Calculated properties

Task: estimate the PBEsol result for BaNiRuGe2 (space group I-4m2).
Answer: density of states within about 0.4 eV of the Fermi energy 0.402 states/eV per atom

Task: estimate the PBEsol+DMFT result for Sr₆RhSb₂ (space group P6̄2m, No. 189).
Answer: largest paramagnetic-state d-shell local moment at long times 0.017 μ_B, largest equal-time local magnetic moment of any d shell 0.929 μ_B and QP mass enhancement 1.005

Task: estimate the LDA (VWN) result for a substitutional In impurity at the Al site (InAl) in YGaAl₂ (space group P4/mmm, No. 123) (1 in 16).
Answer: density of states within about 0.4 eV of the Fermi energy 0.356 states/eV per atom

Task: estimate the PBEsol result for HfCoAs(100) surface (space group Pnma, No. 62) (9.6 Å film).
Answer: work function 4.6 eV

Q: What does r²SCAN+D3(BJ)-ATM give for Ti₆N₂O (space group P3̄1m, No. 162)?
A: The formation energy from the elements is -1.7 eV per atom.

Task: estimate the HSE12 result for Y₂Pt₃AlGe₄ (space group P4̄m2, No. 115).
Answer: density of states within about 0.4 eV of the Fermi energy 0.180 states/eV per atom

Task: estimate the PBEsol result for Te substituting for Cl (site 1 of 2) in Cs4AuHCl2 (space group P2/m) (1 in 8).
Answer: total spin magnetic moment of the cell 1 μ_B and maximum spin magnetic moment on a single atom 0.520 μ_B

Task: estimate the LDA result for a neutral O monovacancy (VO) (next to 1 Cd, 1 Mg and 2 Zn) in MgCdZn₄O₆ (space group P3, No. 143) (36-atom cell, from the pure elements) (remark: doubtful: it includes the strain energy of another functional's geometry).
Answer: energy of formation 4.0 eV

Task: estimate the PBEsol result for Cu3Au-type Mn₃Sb(111) surface (4.3 Å film).
Answer: computed bandgap 0.0 eV

Task: estimate the r²SCAN+SOC result for MgHfZrZn (space group P4mm, No. 99).
Answer: average volume per atom 20 Å^3/atom

Q: What does MACE-MPA-0 (machine-learned potential) give for Zn₄SiGe₃O₁₂ (space group R3, No. 146)?
A: The formation energy from the elements is -1.8 eV per atom.

Task: estimate the r²SCAN-L result for a neutral Sn-on-Al antisite defect (SnAl) (site 1 of 2) in Hf₁₂Al₃Sn (space group P4/mmm, No. 123) (32-atom cell, from the pure elements) (remark: doubtful: it includes the strain energy of another functional's geometry).
Answer: energy of formation 0.2 eV

Task: estimate the PET-MAD-S 1.6 (machine-learned potential) result for a substitutional Sc impurity at the Zr site (ScZr) in ZrAl₃ (space group C2/m, No. 12) (1 in 8).
Answer: energy of substitution 0.3 eV

Q: What does DD-r²SCANH give for F substituting for Cl (site 1 of 2) in Ag2PbSnCl6 (space group R3) (1 in 24)?
A: The computed width of the largest electronic gap close to E_F is 4.657 eV and the computed gap between the highest occupied and lowest unoccupied levels is 4.657 eV.

Task: estimate the BEEF-vdW result for FeMn₃Co₂Pt₄ (space group Amm2, No. 38) (remark: not the ground state).
Answer: magnetic moment 1.7 μB per atom

Task: estimate the r2SCAN result for Sc₃SbSe₂(010) surface (space group C2/c, No. 15) (11.7 Å film).
Answer: surface energy γ 0.9 J/m^2

Task: estimate the r2SCAN result for a neutral Al monovacancy (VAl) (site 2 of 2) in In₄GaAl₂As₇ (space group R3m, No. 160) (42-atom cell) (remark: doubtful).
Answer: total spin magnetic moment of the cell 0.111 μ_B and maximum spin magnetic moment on a single atom 0.017 μ_B

Q: What does r2SCAN give for a 2D sheet of In₂Si₂TeS₅?
A: The orientationally averaged effective hole mass (harmonic average) is 0.565 mₑ.

Q: What does r²SCAN+rVV10 give for a 2D sheet of Ge₂Sb₄STe₇ (space group Pm, No. 6) (1 layer)?
A: The cleavage energy E_cl is 0.3 J/m^2.

Q: What does HSE06 give for the (100) surface of NiHfAs2 (space group P4/nmm) (5.7 Å film)?
A: The work function is 4.6 eV.

Task: estimate the PET-OMAD-S (machine-learned potential) result for the (11-20) surface of HgZn3Se4 (space group P3m1) (8.1 Å film).
Answer: surface energy γ 0.2 J/m^2

Q: What does PBEsol give for the (010) surface of Ag2PdO2 (space group Immm) (9.0 Å film)?
A: The surface energy γ is 0.8 J/m^2.

Q: What does HSE06 give for Cu₂SnTe₃ (space group Cm, No. 8)?
A: The density of states within about 0.4 eV of the Fermi energy is 0.060 states/eV per atom.

Task: estimate the LDA result for a substitutional Pd impurity at the Rh site (PdRh) in NbRh (space group P4/mmm, No. 123) (25% Pd).
Answer: density of states within about 0.4 eV of the Fermi energy 0.790 states/eV per atom